{"formula": "amorphous HfO2 surface bearing 6.7 OH groups per nm²", "case": "reaction [C4H9S]* + HfCp(OMe)3 → OMe* + [C4H9S]Hf(C5H5)(OMe)2 (HfCp(OMe)3 = (cyclopentadienyl)trimethoxohafnium) at a full inhibitor layer of butanethiol (bound by BuSH + OH* → C4H9S* + H2O; 3.3 per nm²), lateral cell area: 1.19 nm²", "xc": "ωB97M-V//r2SCAN+rVV10", "remark": "not checked against measurements; one patch of a glass that a learned potential made", "ΔE_rxn (separated reactants → separated products) [eV]": 0.07}
{"formula": "(101)-oriented α-cristobalite SiO2 capped with 4.9 Cl atoms per nm² of surface", "case": "RuO4 adsorbed, lateral cell area: 1.63 nm²", "xc": "r2SCAN+rVV10", "remark": "not checked against measurements", "molecular adsorption energy (negative if bound) [eV]": -0.40}
{"formula": "TiN(111) covered by a complete O layer continuing the N sublattice, with H on one third of the O atoms", "case": "reaction O-H* + Hf(MeCp)2Me2 → O-Hf(MeCp)2Me* + CH4 (Hf(MeCp)2Me2 = dimethylbis(methylcyclopentadienyl)hafnium), at a gas pressure of 10 Pa, in a 1.62 nm² simulation cell", "xc": "transition-state theory on rev-vdW-DF2//r2SCAN+rVV10", "remark": "this method missed its lab check on sticking probabilities; a higher saddle may lie on the way", "log10 of the site-normalized net reaction rate in s⁻¹ at 150 °C, with competing channels neglected": 1.4, "log10 of the site-normalized net reaction rate in s⁻¹ at 250 °C, with competing channels neglected": 0.9, "log10 of the site-normalized net reaction rate in s⁻¹ at 350 °C, with competing channels neglected": 0.5, "log10 of the site-normalized net reaction rate in s⁻¹ at 450 °C, with competing channels neglected": 0.3}
{"formula": "W(110), with half a layer of O in threefold hollows (2×1)", "case": "tricarbonyl(trimethylenemethane)ruthenium adsorbed on a full inhibitor layer of (dimethylamino)trimethylsilane (bound by SiMe3(NMe2) → SiC3H9* + C2H6N*; 1.2 per nm²), less one molecule per cell,, 1.70 nm² cell", "xc": "optB88-vdW//r2SCAN+rVV10", "remark": "not checked against measurements", "molecular adsorption energy (negative if bound) [eV]": -0.87}
{"formula": "bare Cu(111)", "case": "bis(cyclopentadienyl)dimethylhafnium adsorbed on a full inhibitor layer of acetic acid (bound by AcOH → C2H3O2* + ½ H2; 6.7 per nm²), 1.48 nm² cell, gas at 10 Pa", "xc": "transition-state theory on optB88-vdW//r2SCAN+rVV10", "remark": "not checked against measurements; with estimated vibrations", "log10(equilibrium coverage) of the molecularly adsorbed species at 250 °C, as a fraction of sites and with reactions neglected": -9.1}
{"formula": "bare Ru(0001)", "case": "tricarbonyl(trimethylenemethane)ruthenium adsorbed on a full inhibitor layer of 1,2-ethanedithiol (bound by ethanedithiol → C2H5S2* + ½ H2; 3.2 per nm²), 1.57 nm² cell, gas at 10 Pa", "xc": "transition-state theory on rev-vdW-DF2//r2SCAN+rVV10", "remark": "not checked against measurements; with estimated vibrations", "log10(equilibrium coverage) of the molecularly adsorbed species at 250 °C, as a fraction of sites and with reactions neglected": -11.1}